Relaxed structures from a DFT study of SiH3CH3 adsorbed on Si-terminated tetragonal WSi2(112) precovered with 14.5 Si per nm²

They can include metastable forms and reference structures, such as a clean host or a free molecule. Learned potentials proposed many of the starting structures, and made any amorphous part.

A slab (CH6Si79W24), relaxed in rev-vdW-DF2 with the first 48 atoms held:
110
Lattice="12.8777 0 0 -3.2607 9.6582 0 0 0 27.5" pbc="T T F"
Si 3.079 3.092 6
Si 9.518 3.092 6
Si -0.154 6.311 6
Si 6.285 6.311 6
Si 3.051 9.531 6
Si 9.49 9.531 6
Si 5.51 2.3 6.67
Si 11.949 2.3 6.67
Si 2.276 5.519 6.67
Si 8.715 5.519 6.67
Si -0.957 8.739 6.67
Si 5.482 8.739 6.67
W 1.479 1.485 7.322
W 7.918 1.485 7.322
W 4.685 4.705 7.322
W 11.124 4.705 7.322
W 1.451 7.924 7.322
W 7.89 7.924 7.322
Si 3.887 0.671 7.973
Si 10.326 0.671 7.973
Si 0.654 3.89 7.973
Si 7.093 3.89 7.973
Si 3.86 7.109 7.973
Si 10.299 7.109 7.973
Si 3.085 3.098 8.643
Si 9.524 3.098 8.643
Si -0.148 6.317 8.643
Si 6.29 6.317 8.643
Si 3.057 9.537 8.643
Si 9.496 9.537 8.643
W 5.493 2.283 9.294
W 11.932 2.283 9.294
W 2.26 5.503 9.294
W 8.699 5.503 9.294
W -0.973 8.722 9.294
W 5.465 8.722 9.294
Si 1.462 1.468 9.946
Si 7.901 1.468 9.946
Si 4.668 4.688 9.946
Si 11.107 4.688 9.946
Si 1.435 7.907 9.946
Si 7.874 7.907 9.946
Si 3.893 0.676 10.616
Si 10.332 0.676 10.616
Si 0.66 3.896 10.616
Si 7.099 3.896 10.616
Si 3.866 7.115 10.616
Si 10.304 7.115 10.616
W 3.084 3.093 11.335
W 9.518 3.091 11.271
W -0.171 6.319 11.287
W 6.291 6.316 11.326
W 3.049 9.517 11.283
W 9.492 9.533 11.255
Si 5.502 2.265 11.88
Si 11.921 2.29 11.909
Si 2.257 5.497 11.934
Si 8.709 5.513 11.898
Si -1.01 8.723 11.918
Si 5.471 8.717 11.906
Si 1.453 1.465 12.621
Si 4.665 4.693 12.646
Si 7.942 8.005 12.551
Si 7.93 1.46 12.66
Si 11.097 4.703 12.666
Si 1.421 7.936 12.669
W 3.904 0.692 13.23
W 10.353 0.697 13.244
W 0.638 3.917 13.234
W 7.119 3.865 13.175
W 3.843 7.127 13.271
W 10.289 7.123 13.327
Si -0.242 6.332 13.842
Si 9.536 3.122 13.858
Si 6.287 6.204 13.916
Si 3.03 9.538 13.882
Si 2.957 2.979 13.983
Si -0.493 1.841 14.411
Si 5.446 2.478 14.463
Si 8.656 5.476 14.492
Si 5.388 9.016 14.476
Si -1.231 9.077 14.515
Si 1.978 5.919 14.558
Si 8.616 8.633 14.862
Si -0.614 4.071 15.616
Si 4.681 6.092 15.675
Si 4.602 0.378 15.781
Si 9.558 1.475 15.793
Si 7.657 3.219 15.774
Si 10.737 5.996 15.805
Si 3.285 8.073 16.035
Si 3.866 3.865 16.058
Si 7.059 7.161 16.09
Si 0.13 0.529 16.301
Si 1.586 4.557 16.564
Si -0.669 7.577 16.815
Si 2.375 0.177 16.929
Si 5.562 2.345 16.919
Si 8.543 5.334 16.903
Si 5.432 8.955 16.869
Si 11.504 2.258 17.035
Si 1.534 6.817 17.076
H 5.832 5.082 18.869
H 4.684 6.45 18.869
H 7.499 7.601 19.416
C 5.339 5.833 19.505
H 4.703 5.3 20.227
Si 6.609 6.899 20.391
H 5.928 7.933 21.226
H 7.467 6.055 21.276

A slab (CH6Si79W24), relaxed in rev-vdW-DF2 with the first 48 atoms held:
110
Lattice="12.8777 0 0 -3.2607 9.6582 0 0 0 27.5" pbc="T T F"
Si 3.079 3.092 6
Si 9.518 3.092 6
Si -0.154 6.311 6
Si 6.285 6.311 6
Si 3.051 9.531 6
Si 9.49 9.531 6
Si 5.51 2.3 6.67
Si 11.949 2.3 6.67
Si 2.276 5.519 6.67
Si 8.715 5.519 6.67
Si -0.957 8.739 6.67
Si 5.482 8.739 6.67
W 1.479 1.485 7.322
W 7.918 1.485 7.322
W 4.685 4.705 7.322
W 11.124 4.705 7.322
W 1.451 7.924 7.322
W 7.89 7.924 7.322
Si 3.887 0.671 7.973
Si 10.326 0.671 7.973
Si 0.654 3.89 7.973
Si 7.093 3.89 7.973
Si 3.86 7.109 7.973
Si 10.299 7.109 7.973
Si 3.085 3.098 8.643
Si 9.524 3.098 8.643
Si -0.148 6.317 8.643
Si 6.29 6.317 8.643
Si 3.057 9.537 8.643
Si 9.496 9.537 8.643
W 5.493 2.283 9.294
W 11.932 2.283 9.294
W 2.26 5.503 9.294
W 8.699 5.503 9.294
W -0.973 8.722 9.294
W 5.465 8.722 9.294
Si 1.462 1.468 9.946
Si 7.901 1.468 9.946
Si 4.668 4.688 9.946
Si 11.107 4.688 9.946
Si 1.435 7.907 9.946
Si 7.874 7.907 9.946
Si 3.893 0.676 10.616
Si 10.332 0.676 10.616
Si 0.66 3.896 10.616
Si 7.099 3.896 10.616
Si 3.866 7.115 10.616
Si 10.304 7.115 10.616
W 9.487 9.531 11.236
W 3.084 3.092 11.331
W 9.516 3.084 11.258
W -0.157 6.324 11.276
W 6.28 6.318 11.335
W 3.044 9.515 11.306
Si 5.512 2.258 11.896
Si 11.926 2.279 11.914
Si 2.258 5.501 11.918
Si 8.716 5.508 11.89
Si -1.03 8.748 11.934
Si 5.47 8.713 11.921
Si 1.438 1.462 12.598
Si 4.694 4.712 12.627
Si 11.102 4.679 12.646
Si 7.953 7.994 12.565
Si 7.928 1.461 12.685
Si 1.423 7.933 12.678
W 10.365 0.701 13.232
W 0.648 3.91 13.2
W 7.143 3.874 13.187
W 10.32 7.097 13.244
W 3.87 0.709 13.26
W 3.834 7.117 13.324
Si 9.567 3.12 13.849
Si -0.206 6.251 13.815
Si 6.337 6.227 13.945
Si 3.016 9.522 13.931
Si 2.971 3.074 13.977
Si -0.499 1.837 14.468
Si 5.432 2.588 14.481
Si 8.742 5.503 14.486
Si -0.835 8.564 14.535
Si 5.387 9.058 14.488
Si 2.066 5.7 14.582
Si 8.84 8.758 14.769
Si 2.685 1.248 15.606
Si -0.47 4.121 15.655
Si 4.787 6.013 15.719
Si 9.669 1.469 15.801
Si 7.783 3.3 15.787
Si -2.036 6.088 15.833
Si 4.938 0.456 15.978
Si 7.204 7.25 16.037
Si 3.437 7.933 16.051
Si 3.804 3.853 16.173
Si 0.475 0.527 16.314
Si 1.317 7.028 16.746
Si 1.588 4.734 16.832
Si 5.703 2.526 16.938
Si 8.653 5.397 16.908
Si -0.891 8.036 16.889
Si 5.531 8.959 16.886
Si 11.705 2.216 16.981
H 2.054 8.864 18.614
H 3.464 1.652 18.961
H 2.585 0.231 19.579
C 3.429 0.91 19.774
Si 1.779 9.615 19.89
H 6.202 0.865 20.123
H 3.233 1.445 20.715
H 1.722 8.603 20.986

A slab (CH6Si79W24), relaxed in rev-vdW-DF2 with the first 48 atoms held:
110
Lattice="12.8777 0 0 -3.2607 9.6582 0 0 0 27.5" pbc="T T F"
Si 3.079 3.092 6
Si 9.518 3.092 6
Si -0.154 6.311 6
Si 6.285 6.311 6
Si 3.051 9.531 6
Si 9.49 9.531 6
Si 5.51 2.3 6.67
Si 11.949 2.3 6.67
Si 2.276 5.519 6.67
Si 8.715 5.519 6.67
Si -0.957 8.739 6.67
Si 5.482 8.739 6.67
W 1.479 1.485 7.322
W 7.918 1.485 7.322
W 4.685 4.705 7.322
W 11.124 4.705 7.322
W 1.451 7.924 7.322
W 7.89 7.924 7.322
Si 3.887 0.671 7.973
Si 10.326 0.671 7.973
Si 0.654 3.89 7.973
Si 7.093 3.89 7.973
Si 3.86 7.109 7.973
Si 10.299 7.109 7.973
Si 3.085 3.098 8.643
Si 9.524 3.098 8.643
Si -0.148 6.317 8.643
Si 6.29 6.317 8.643
Si 3.057 9.537 8.643
Si 9.496 9.537 8.643
W 5.493 2.283 9.294
W 11.932 2.283 9.294
W 2.26 5.503 9.294
W 8.699 5.503 9.294
W -0.973 8.722 9.294
W 5.465 8.722 9.294
Si 1.462 1.468 9.946
Si 7.901 1.468 9.946
Si 4.668 4.688 9.946
Si 11.107 4.688 9.946
Si 1.435 7.907 9.946
Si 7.874 7.907 9.946
Si 3.893 0.676 10.616
Si 10.332 0.676 10.616
Si 0.66 3.896 10.616
Si 7.099 3.896 10.616
Si 3.866 7.115 10.616
Si 10.304 7.115 10.616
W 9.487 9.532 11.237
W 3.085 3.093 11.33
W 9.516 3.084 11.259
W -0.158 6.323 11.274
W 6.282 6.318 11.336
W 3.045 9.515 11.305
Si 5.512 2.258 11.896
Si 11.925 2.279 11.913
Si 2.258 5.502 11.917
Si 8.715 5.509 11.892
Si -1.03 8.747 11.934
Si 5.47 8.713 11.922
Si 1.44 1.464 12.594
Si 4.696 4.712 12.627
Si 11.101 4.681 12.647
Si 7.954 7.995 12.568
Si 7.928 1.46 12.683
Si 1.422 7.931 12.679
W 10.365 0.701 13.234
W 0.648 3.913 13.198
W 7.141 3.872 13.188
W 10.321 7.096 13.249
W 3.871 0.709 13.254
W 3.834 7.116 13.318
Si -0.204 6.253 13.812
Si 9.564 3.115 13.85
Si 3.014 9.518 13.933
Si 2.973 3.075 13.973
Si 6.34 6.226 13.95
Si -0.499 1.846 14.458
Si 5.436 2.578 14.485
Si 8.751 5.489 14.488
Si -0.825 8.562 14.532
Si 5.383 9.057 14.489
Si 2.066 5.705 14.579
Si 8.832 8.752 14.777
Si 2.677 1.25 15.593
Si -0.481 4.119 15.654
Si 4.776 6.01 15.712
Si 9.668 1.463 15.803
Si 7.777 3.289 15.791
Si -2.036 6.097 15.846
Si 4.923 0.448 15.978
Si 7.205 7.246 16.044
Si 3.435 7.932 16.061
Si 3.805 3.846 16.172
Si 0.467 0.544 16.29
Si 1.322 7.006 16.748
Si 1.586 4.713 16.821
Si 8.648 5.389 16.909
Si -0.854 8.051 16.889
Si 5.533 8.952 16.887
Si 11.7 2.216 16.986
Si 5.693 2.51 16.951
H 8.674 8.522 18.352
H 1.431 0.378 19.596
Si 9.208 8.369 19.745
H 10.063 7.144 19.773
H -0.064 1.134 20.2
C 0.563 0.233 20.256
H 8.04 8.153 20.652
H 0.929 0.131 21.288

A slab (CH6Si79W24), relaxed in rev-vdW-DF2 with the first 48 atoms held:
110
Lattice="12.8777 0 0 -3.2607 9.6582 0 0 0 27.5" pbc="T T F"
Si 3.079 3.092 6
Si 9.518 3.092 6
Si -0.154 6.311 6
Si 6.285 6.311 6
Si 3.051 9.531 6
Si 9.49 9.531 6
Si 5.51 2.3 6.67
Si 11.949 2.3 6.67
Si 2.276 5.519 6.67
Si 8.715 5.519 6.67
Si -0.957 8.739 6.67
Si 5.482 8.739 6.67
W 1.479 1.485 7.322
W 7.918 1.485 7.322
W 4.685 4.705 7.322
W 11.124 4.705 7.322
W 1.451 7.924 7.322
W 7.89 7.924 7.322
Si 3.887 0.671 7.973
Si 10.326 0.671 7.973
Si 0.654 3.89 7.973
Si 7.093 3.89 7.973
Si 3.86 7.109 7.973
Si 10.299 7.109 7.973
Si 3.085 3.098 8.643
Si 9.524 3.098 8.643
Si -0.148 6.317 8.643
Si 6.29 6.317 8.643
Si 3.057 9.537 8.643
Si 9.496 9.537 8.643
W 5.493 2.283 9.294
W 11.932 2.283 9.294
W 2.26 5.503 9.294
W 8.699 5.503 9.294
W -0.973 8.722 9.294
W 5.465 8.722 9.294
Si 1.462 1.468 9.946
Si 7.901 1.468 9.946
Si 4.668 4.688 9.946
Si 11.107 4.688 9.946
Si 1.435 7.907 9.946
Si 7.874 7.907 9.946
Si 3.893 0.676 10.616
Si 10.332 0.676 10.616
Si 0.66 3.896 10.616
Si 7.099 3.896 10.616
Si 3.866 7.115 10.616
Si 10.304 7.115 10.616
W 9.487 9.532 11.237
W 3.085 3.093 11.332
W 9.516 3.084 11.259
W -0.157 6.322 11.274
W 6.281 6.318 11.335
W 3.044 9.515 11.305
Si 5.512 2.258 11.897
Si 11.926 2.279 11.914
Si 2.258 5.501 11.918
Si 8.715 5.509 11.891
Si -1.03 8.748 11.934
Si 5.47 8.713 11.921
Si 1.44 1.463 12.596
Si 4.696 4.712 12.627
Si 11.102 4.68 12.647
Si 7.954 7.995 12.566
Si 7.926 1.46 12.683
Si 1.423 7.931 12.678
W 10.363 0.702 13.231
W 0.648 3.91 13.201
W 7.141 3.873 13.189
W 10.321 7.096 13.246
W 3.871 0.708 13.255
W 3.835 7.117 13.318
Si 9.563 3.118 13.85
Si -0.204 6.251 13.811
Si 6.341 6.227 13.945
Si 3.012 9.519 13.936
Si 2.972 3.072 13.977
Si -0.506 1.841 14.464
Si 5.438 2.575 14.486
Si 8.75 5.495 14.487
Si -0.823 8.559 14.531
Si 5.383 9.059 14.487
Si 2.064 5.714 14.581
Si 8.834 8.755 14.77
Si 2.675 1.245 15.598
Si -0.476 4.117 15.656
Si 4.781 6.011 15.709
Si 9.668 1.469 15.802
Si 7.774 3.294 15.793
Si -2.03 6.096 15.84
Si 4.921 0.447 15.985
Si 7.205 7.252 16.035
Si 3.439 7.932 16.064
Si 3.811 3.851 16.167
Si 0.465 0.535 16.295
Si 1.594 4.707 16.82
Si 1.332 7 16.754
Si 8.652 5.399 16.908
Si -0.849 8.042 16.888
Si 5.536 8.957 16.884
Si 11.7 2.215 16.988
Si 5.69 2.513 16.952
H 2.444 2.064 18.381
H 3.846 0.462 19.524
H -2.381 9.392 19.641
Si 2.708 1.415 19.707
C 1.167 0.545 20.326
H 0.325 1.248 20.395
H 3.136 2.491 20.652
H 1.336 0.11 21.322

A slab (CH6Si79W24), relaxed in rev-vdW-DF2 with the first 48 atoms held:
110
Lattice="12.8777 0 0 -3.2607 9.6582 0 0 0 27.5" pbc="T T F"
Si 3.079 3.092 6
Si 9.518 3.092 6
Si -0.154 6.311 6
Si 6.285 6.311 6
Si 3.051 9.531 6
Si 9.49 9.531 6
Si 5.51 2.3 6.67
Si 11.949 2.3 6.67
Si 2.276 5.519 6.67
Si 8.715 5.519 6.67
Si -0.957 8.739 6.67
Si 5.482 8.739 6.67
W 1.479 1.485 7.322
W 7.918 1.485 7.322
W 4.685 4.705 7.322
W 11.124 4.705 7.322
W 1.451 7.924 7.322
W 7.89 7.924 7.322
Si 3.887 0.671 7.973
Si 10.326 0.671 7.973
Si 0.654 3.89 7.973
Si 7.093 3.89 7.973
Si 3.86 7.109 7.973
Si 10.299 7.109 7.973
Si 3.085 3.098 8.643
Si 9.524 3.098 8.643
Si -0.148 6.317 8.643
Si 6.29 6.317 8.643
Si 3.057 9.537 8.643
Si 9.496 9.537 8.643
W 5.493 2.283 9.294
W 11.932 2.283 9.294
W 2.26 5.503 9.294
W 8.699 5.503 9.294
W -0.973 8.722 9.294
W 5.465 8.722 9.294
Si 1.462 1.468 9.946
Si 7.901 1.468 9.946
Si 4.668 4.688 9.946
Si 11.107 4.688 9.946
Si 1.435 7.907 9.946
Si 7.874 7.907 9.946
Si 3.893 0.676 10.616
Si 10.332 0.676 10.616
Si 0.66 3.896 10.616
Si 7.099 3.896 10.616
Si 3.866 7.115 10.616
Si 10.304 7.115 10.616
W 9.487 9.532 11.237
W 3.085 3.093 11.331
W 9.516 3.084 11.259
W -0.158 6.322 11.273
W 6.281 6.317 11.335
W 3.045 9.515 11.305
Si 5.512 2.258 11.897
Si 11.925 2.279 11.914
Si 2.259 5.502 11.917
Si 8.715 5.509 11.892
Si -1.03 8.748 11.934
Si 5.47 8.713 11.921
Si 1.44 1.464 12.595
Si 4.696 4.712 12.627
Si 11.101 4.68 12.647
Si 7.954 7.995 12.566
Si 7.927 1.46 12.684
Si 1.423 7.931 12.679
W 10.363 0.701 13.232
W 0.648 3.911 13.198
W 7.141 3.873 13.19
W 10.321 7.096 13.247
W 3.872 0.709 13.255
W 3.835 7.116 13.319
Si -0.204 6.25 13.81
Si 9.563 3.117 13.85
Si 6.34 6.226 13.947
Si 3.013 9.518 13.936
Si 2.974 3.076 13.975
Si -0.502 1.843 14.46
Si 5.438 2.575 14.488
Si 8.749 5.494 14.489
Si -0.818 8.556 14.531
Si 5.385 9.057 14.488
Si 2.066 5.707 14.579
Si 8.831 8.753 14.771
Si 2.67 1.248 15.589
Si -0.477 4.117 15.654
Si 4.78 6.01 15.713
Si 9.667 1.468 15.802
Si 7.774 3.294 15.794
Si -2.031 6.097 15.842
Si 4.916 0.446 15.981
Si 7.206 7.25 16.039
Si 3.44 7.932 16.063
Si 3.807 3.847 16.174
Si 0.461 0.537 16.291
Si 1.591 4.715 16.82
Si 1.33 7.007 16.752
Si 8.653 5.399 16.91
Si -0.849 8.046 16.888
Si 5.537 8.956 16.885
Si 11.7 2.214 16.985
Si 5.69 2.508 16.954
H 2.715 1.301 18.646
H 1.504 2.46 19.258
H -3.121 9.398 19.445
C 2.183 1.644 19.548
H 2.929 2.052 20.246
Si 1.227 0.233 20.344
H -1.123 8.748 20.651
H 0.604 0.698 21.619

A slab (CH6Si79W24), relaxed in rev-vdW-DF2 with the first 48 atoms held:
110
Lattice="12.8777 0 0 -3.2607 9.6582 0 0 0 27.5" pbc="T T F"
Si 3.079 3.092 6
Si 9.518 3.092 6
Si -0.154 6.311 6
Si 6.285 6.311 6
Si 3.051 9.531 6
Si 9.49 9.531 6
Si 5.51 2.3 6.67
Si 11.949 2.3 6.67
Si 2.276 5.519 6.67
Si 8.715 5.519 6.67
Si -0.957 8.739 6.67
Si 5.482 8.739 6.67
W 1.479 1.485 7.322
W 7.918 1.485 7.322
W 4.685 4.705 7.322
W 11.124 4.705 7.322
W 1.451 7.924 7.322
W 7.89 7.924 7.322
Si 3.887 0.671 7.973
Si 10.326 0.671 7.973
Si 0.654 3.89 7.973
Si 7.093 3.89 7.973
Si 3.86 7.109 7.973
Si 10.299 7.109 7.973
Si 3.085 3.098 8.643
Si 9.524 3.098 8.643
Si -0.148 6.317 8.643
Si 6.29 6.317 8.643
Si 3.057 9.537 8.643
Si 9.496 9.537 8.643
W 5.493 2.283 9.294
W 11.932 2.283 9.294
W 2.26 5.503 9.294
W 8.699 5.503 9.294
W -0.973 8.722 9.294
W 5.465 8.722 9.294
Si 1.462 1.468 9.946
Si 7.901 1.468 9.946
Si 4.668 4.688 9.946
Si 11.107 4.688 9.946
Si 1.435 7.907 9.946
Si 7.874 7.907 9.946
Si 3.893 0.676 10.616
Si 10.332 0.676 10.616
Si 0.66 3.896 10.616
Si 7.099 3.896 10.616
Si 3.866 7.115 10.616
Si 10.304 7.115 10.616
W 9.49 9.535 11.229
W 3.086 3.095 11.301
W 9.511 3.077 11.256
W -0.151 6.333 11.318
W 6.284 6.315 11.322
W 3.041 9.513 11.319
Si 5.5 2.255 11.9
Si 11.918 2.277 11.903
Si 2.265 5.506 11.915
Si 8.717 5.494 11.886
Si -1.017 8.74 11.945
Si 5.468 8.712 11.919
Si 7.952 7.998 12.547
Si 1.447 1.492 12.573
Si 4.69 4.696 12.632
Si 7.913 1.453 12.699
Si 11.1 4.669 12.652
Si 1.437 7.95 12.693
W 10.359 0.694 13.228
W 0.657 3.921 13.177
W 7.133 3.871 13.196
W 10.299 7.087 13.233
W 3.856 0.727 13.273
W 3.861 7.103 13.324
Si 9.563 3.112 13.845
Si 6.34 6.248 13.914
Si -0.197 6.258 13.886
Si 2.973 3.103 13.975
Si 2.962 9.499 14.01
Si -0.515 1.911 14.427
Si 5.419 2.571 14.499
Si 2.237 5.537 14.526
Si 8.689 5.524 14.471
Si -1.179 8.855 14.49
Si 5.36 9.067 14.484
Si 8.79 8.708 14.765
Si 2.729 1.37 15.686
Si -0.361 4.137 15.678
Si 10.854 5.93 15.747
Si 4.88 5.96 15.739
Si 9.713 1.46 15.794
Si 7.787 3.278 15.796
Si 7.227 7.238 16.045
Si 0.471 0.593 16.128
Si -0.182 7.45 16.07
Si 3.566 7.851 16.076
Si 4.843 0.346 16.166
Si 3.773 3.883 16.302
Si 1.693 5.125 16.805
Si 5.675 2.489 16.931
Si 8.676 5.396 16.895
Si 5.597 8.945 16.878
Si 11.751 2.233 16.989
Si 1.696 7.522 17.517
H -1.583 8.445 18.159
H 2.028 1.781 18.871
H 3.567 0.938 19.206
C 2.523 1.056 19.536
Si -1.633 9.065 19.528
H -3.074 9.228 19.89
H 2.535 1.484 20.55
H -0.996 8.103 20.476
